Calculations on HCOOH* + F* → HCOO* + HF* on Rh(111) predosed to 9.9 F per nm² (supercell area of 1.01 nm²) with rev-vdW-DF2 (remark: this method missed its lab check on clean surfaces' barriers; only an estimate, as no saddle converged) yield an activation barrier from the separately adsorbed reactants of 0.55 eV.
With rev-vdW-DF2, we obtain for the surface reaction Ir(CH2CHCH2)(CO)3(ads) + O(ads) → Ir(CH2CHCH)(CO)3(ads) + OH(ads) on Ir(100) (remark: this method missed its lab check) an activation barrier from the separately adsorbed reactants of 1.31 eV.
Calculations on the reaction Ru(acac)2(CO)2* + O* → Ru(CH3C(O)CHC(CH2)O)(acac)(CO)2* + OH* on Ru(10-15) (acac: acetylacetonate) with optB88-vdW//rev-vdW-DF2 (remark: the same calculation in rev-vdW-DF2 missed its lab check; a lower path, on which other bonds change too, may exist; the barrier may be far too high, as the path may not begin at the reactant's lowest pose) yield an activation barrier from the separately adsorbed reactants of 1.64 eV.
With rev-vdW-DF2, we obtain for the reaction Mo((CH3)3CN)2(N(CH3)2)2* + H* → Mo((CH3)3CN)2(N(CH3)2)* + HN(CH3)2* on Mo(321) precovered with 7.8 H per nm² (supercell area of 1.67 nm²) (remark: this method missed its lab check on clean surfaces' barriers; the barrier may be too low, as DFT didn't follow the whole path; DFT didn't follow the whole path) an activation barrier from the separately adsorbed reactants of 1.40 eV.